When the reaction O-[C3H9Si]* + MoCl5 → O-MoCl4* + [C3H9Si]Cl at a full inhibitor layer of (dimethylamino)trimethylsilane (bound by SiMe3(NMe2) + H* → SiC3H9* + C2H7N; 2.5 per nm²) on OH-terminated amorphous HfO₂ (6.7 OH nm⁻²) (1.19 nm² surface unit cell, gas-phase pressure of 10 Pa) is calculated with transition-state theory on optB88-vdW//r2SCAN+rVV10 (remark: not checked against measurements; an unconfirmed saddle; one patch of a glass that a learned potential made; other bonds change too; with estimated vibrations), the log10 of the rate constant from the adsorbed state in s⁻¹ at 400 °C is -0.6.
We ran r2SCAN + T-matrix and Boltzmann transport on substitutional K on the Mg site in magnesia in No. 225 (charge -1, defect conc. 1E20 cm-3, w/o free-carrier scattering) (remark: this method missed its lab check on dopants that give free carriers; the defect's scattering is probably a little low) and found that its average phonon-defect scattering rate at 2 THz is 0.30 ns⁻¹, its average phonon-defect scattering rate at 3 THz is 1.6 ns⁻¹, its average phonon-defect scattering rate at 4 THz is 5.6 ns⁻¹, its average phonon-defect scattering rate at 6 THz is 84 ns⁻¹, its average phonon-defect scattering rate at 8 THz is 120 ns⁻¹ and its average phonon-defect scattering rate at 12 THz is 170 ns⁻¹.
When O_i at the asymmetric Σ17 61.9° (1 5̄ 5)/(7̄ 1̄ 1) GB in fluorite CoSi₂ (site 41 of 77, sorted from most to least stable with an ML potential, 0.99 solute atoms nm⁻²) is calculated with DFT-r2SCAN (remark: not checked against measurements; may depend on the cell's size), the impurity segregation energy measured from its most stable position in bulk CoSi₂ (negative if trapped) is 0.19 eV.
When the reaction Si-O + H2 → Si-H + H-O of one molecule with one Si-O bond in glassy Si₂N₂O (lowest obtained in a survey of bonds of the same type) is calculated with PBE0-D3(BJ) on r2SCAN+rVV10 geometries (remark: the same calculation in r2SCAN+rVV10 missed its lab check on reaction energies; a learned potential made the glass), the E(product) − E(empty glass) − E(free molecule) is -0.23 eV.
When the reaction Al(Me-amd)(C2H5)* → Al(Me-amd)* + C2H5* on Al-terminated θ-CuAl2(001) (Me-amd: N,N'-dimethylacetamidinate) is calculated with harmonic transition-state theory on optB88-vdW//rev-vdW-DF2 (remark: the same calculation in rev-vdW-DF2 missed its lab check on barriers), the lg(k_fwd/s⁻¹) at 200 °C is 3.4, the lg(k_fwd/s⁻¹) at 300 °C is 5.0, the lg(k_fwd/s⁻¹) at 400 °C is 6.1 and the log10 of the reverse reaction rate per site in s⁻¹ at unit coverages and 300 °C is 7.2.
When CHNH₂ on N/Ti-terminated TiN(100) is calculated with rev-vdW-DF2 (remark: this method missed its lab check), the formation energy referenced to gas-phase CH₄, NH₃ and H₂ is 1.80 eV.
When hydrolytic cleavage of the germanium–oxygen bond of the GeO₂ model compound Ge(OH)₂F-OGe(OH)₃ by H₃O⁺ in aqueous acid (associative attack at 1 molar etchant, with 3 more water molecules included explicitly) is calculated with ωB97M-V/SMD//B3LYP-D4 (remark: this method missed its lab check; probably too high, as the hydronium must stay beside the bond), the ΔG of the reactant complex vs. separated reactants (25 °C) is 26.5 kJ mol⁻¹, the Gibbs energy of activation Δ‡G for TS1 measured from the isolated reactants (formation of the Ge-O bond, 25 °C) is 42.2 kJ mol⁻¹, the Gibbs energy change from the separated reactants to the first intermediate (adduct) at 25 °C is 24.5 kJ mol⁻¹, the Gibbs free energy change from the isolated reactants to the second transition state (hydrogen transfer) at 25 °C is 40.4 kJ mol⁻¹, the ΔG(IM2) relative to isolated reactants (adduct, T = 25 °C) is 38.1 kJ mol⁻¹ and the G(INT3, adduct) − G(separated reactants) at 25 °C is 32.2 kJ mol⁻¹.
We ran DFT-PBEsol on Hf₀.₅Zr₀.₅O₂ in the polar orthorhombic Pca2_1 structure with Gd replacing 6.25% and Ce replacing 3.12% of the cations, charge-balanced by vacancies on 1.56% of the O sites (fully relaxed, one Zr₁₅Hf₁₄Gd₂CeO₆₃ SQS, uniform switching through the tetragonal P4_2/nmc structure) (remark: not checked against measurements) and found that its polarization switching barrier is 43.3 meV per formula unit, its total energy change on polarization reversal with the dopant configuration frozen is 27.0 meV per formula unit and its P_sp (half the switching charge along c) is 46.7 μC/cm2.
When an O atom (bonded to 4 In; 3.27 Å from the defect) at interstitial H (charge -1; as a hydroxyl; nearest metals In at 2.3 Å, In at 2.5 Å, Zn at 2.5 Å, In at 2.6 Å and In at 2.8 Å) in amorphous InGaZnO_x (In/Ga/Zn molar ratio 4/2/3) is calculated with DFT-r2SCAN (remark: not checked against measurements; a learned potential made the glass; metals trap two of the electrons, and in HSE06 such forms are almost never as stable as charge +1; without the cell's charged background, about 0.2 eV higher per unit of positive charge; with the core hole its sign may differ), the initial-state O 1s core-level binding energy shift relative to the O average in the defect-free film is 0.04 eV and the initial-state ΔBE(O 1s) vs. the same atom without the defect is 0.01 eV.
When the gas-phase dissociative ionization e⁻ + RhCp(CO)(PMe3) → RhCp(PMe3)⁺ + CO + 2 e⁻ is calculated with B2GP-PLYP-D3(BJ)//ωB97X-D3(BJ) (remark: not checked against measurements), the thermodynamic threshold energy at 0 K is 8.59 eV.
We ran DFT-PBEsol on rutile-phase TiO₂ containing 2 Al in place of Ti and 1 vacant O site per 8 formula units (lowest arrangement found, (110) film strained 50% of the way to the lattice of MoO2, space group Cm, the ideal rutile cell's axes a ≤ b, single domain at 0 K and fixed strain) (remark: the same calculation in r2SCAN+rVV10 missed its lab check; the cell is polar, so this may be a frozen ferroelectric's response; undoped rutile TiO2 comes out much too soft) and found that its large-signal ε_r (E ⊥ film plane, ±1 MV/cm) is 34.8, its out-of-plane induced polarization at 1 MV/cm (stiffer sense) is 2.64 μC/cm2 and its energy-storage density W at 1 MV/cm normal to the film in the stiffer sense is 1.28 J/cm³.
We ran DFT-PBEsol on a single Ru adatom on monolayer WSe2 (unreacted with the surface) (remark: the same calculation in r2SCAN+rVV10 missed its lab check) and found that its −E_ads, relative to the free atom (positive for stable adsorption) is 3.07 eV.
We ran DFT-HSE06 on a Si dangling bond (three Si back bonds) near the interface of Al₂O₃/SiO₂/Si(001) (top interface SiO₂/Si(001), no. 1, 0.5 Å on the Si side) (remark: one site in one model; this method failed its lab check) and found that its E − E_v of Si for the vertical 0 → -1 transition is 1.09 eV, its ionic relaxation energy in charge state -1 after a vertical transition from charge state 0 is 0.30 eV, its E − E_v of Si for the vertical -1 → 0 transition is 0.40 eV, its ionic relaxation energy in charge state 0 after a vertical transition from charge state -1 is 0.39 eV and its mass-weighted atomic displacement on charge capture or emission, ΔQ (0/-1) is 3.0 amu^½ Å.
When the pre-reactive complex for the protonolysis reaction ScCl₃ + H₂O₂ → Sc(OOH)Cl₂ + HCl in the gas phase (in the singlet electronic state) is calculated with PBE0-D3(BJ)//ωB97X-D3(BJ) (remark: not checked against measurements), the enthalpy at 298 K with respect to the infinitely separated reactants is -111.2 kJ mol⁻¹.
When the reaction O-H* + RuO4 → O-RuO3(OH)* at a full inhibitor layer of CF3COOH (bound by CF3COOH + OH* → C2O2F3* + H2O; 3.4 per nm²), less one molecule per cell, on OH-terminated amorphous SiO₂ (4.1 OH nm⁻²) (surface cell area 1.45 nm²) is calculated with r2SCAN+rVV10 (remark: not checked against measurements; one patch of a glass that a learned potential made; the slab has a lower form), the transition-state level, with the zero of energy at the separated reactants is 0.76 eV, the activation energy E_a referenced to the adsorbed state is 1.29 eV, the ΔE_TS = E_TS(with inhibitor) − E_TS(without inhibitor), best site on each surface is 0.13 eV and the E(adsorbed products) − E(separated reactants) is 0.59 eV.
When ZrO₂ in the polar orthorhombic Pca2_1 structure with Sc replacing 6.25% of the cations and O vacancies on 1.56% (compensating) and 1.56% (uncompensated) of the O sites (σ = 0, one Zr₃₀Sc₂O₆₂ SQS supercell, coherent polarization reversal with polar/spacer layer exchange) is calculated with DFT-r2SCAN (remark: the same calculation in r2SCAN+rVV10 missed its lab check; real films switch at far lower fields), the E_c,int from the path's maximum slope, forward direction is 8.3 MV/cm and the intrinsic coercive field from the maximum slope of the switching path, backward is 6.4 MV/cm.
When klockmannite CuSe in P63/mmc (r2SCAN structure) is calculated with LAK + Boltzmann transport with a constant mean free path (remark: the same calculation in r2SCAN missed its lab check; so anisotropic that a polycrystal's value can lie far from the mean), the n_H(295 K) from the magnitude of the mean Hall coefficient is 1.09 ×10²² cm⁻³ and the μ_Hall/ℓ (T = 295 K, MFP ℓ in nm) is 2.34 cm² V⁻¹ s⁻¹.
When the reaction TaNCl3* → TaCl3* + N* on N-terminated ε-TaN(10-11) is calculated with r2SCAN+rVV10//rev-vdW-DF2 (remark: this method puts whole depositions too far uphill), the reaction energy for separately adsorbed reactants and products is 0.96 eV.
We ran ωB97X-D3(BJ) on gaseous ZrF3(NH2)⁻ (doublet, anion of: amidotrifluorozirconium) and found that its distance between the central Zr atom and a coordinating F atom is 1.995 Å, its distance between Zr and N is 2.106 Å, its narrowest F–Zr–F angle is 94 deg, its maximum F-Zr-F angle is 163 deg, its F-Zr-N bond angle (min.) is 91 deg and its largest angle subtended at Zr by F and N is 140 deg.
We ran r2SCAN+rVV10 on the reaction O-H* + Hf(NMe2)4 → O-Hf(NMe2)3* + HNMe2 (first ligand exchange) on Ge(100)-(2×1) with one OH and one H per dimer, all OH on the same side of the dimer row (1.28 nm² supercell) (remark: this method missed its lab check on barriers; no saddle was found; the barrier from the intact adsorbed state is unknown) and found that its E_a (relative to the path's starting point) is 0.00 eV and its overall activation energy, largest rise from any state to a later one, with desorption included is 1.20 eV.
We ran DFT-HSE06 on substitutional Mg on the Al site in theta-aluminium oxide (lowest formation energy configuration for each q) (remark: the supercell may bias an open shell's anisotropy; not checked against measurements) and found that its formation enthalpy change ΔH_f of the defect (q = +1, E_F = E_VBM) at -1.5% hydrostatic volumetric strain is 138 meV, its formation enthalpy change ΔH_f of the defect (q = +1, E_F = E_VBM) at +1.5% hydrostatic volumetric strain is -140 meV, its change in defect formation energy at -2% biaxial strain in the (001) plane for charge state +1, with the Fermi level at the VBM is 263 meV, its change in defect formation energy at +2% biaxial strain in the (001) plane for charge state +1, with the Fermi level at the VBM is -281 meV, its strain-induced shift in formation energy for charge state q = +1 with E_F at the valence band maximum, uniaxial stress along [100], ε = -1% is 26 meV and its strain-induced shift in formation energy for charge state q = +1 with E_F at the valence band maximum, uniaxial stress along [100], ε = +1% is -26 meV.
When the gas-phase dissociative ionization e⁻ + Hf(NMe2)2(OEt) → Hf(NMe2)(OEt) + NMe2⁺ + 2 e⁻ is calculated with PBE0-D3(BJ)//ωB97X-D3(BJ) (remark: not checked against measurements; a ground state's spin is unsure; the ion is taken intact, though it has a lower isomer), the thermodynamic threshold energy at 0 K is 12.43 eV.
When an extra Cu atom in amorphous WO3 (Fermi level at mid-gap) is calculated with DFT-r2SCAN (remark: not checked against measurements; a learned potential made the glass), the energetically favored charge state is 2 e.
When an isolated pair of neutral Nb and Ir atoms (lowest electronic state found, relative to the separate atoms) is calculated with scalar-relativistic MP2 (remark: not checked against measurements), the interatomic potential energy U(r) at r = 0.4 Å is 7268.5 eV, the interatomic potential energy U(r) at r = 0.45 Å is 5076.6 eV, the interatomic potential energy U(r) at r = 0.5 Å is 3584.6 eV, the interatomic potential energy U(r) at r = 0.6 Å is 1920.0 eV, the interatomic potential energy U(r) at r = 0.7 Å is 1104.2 eV and the interatomic potential energy U(r) at r = 0.8 Å is 649.4 eV.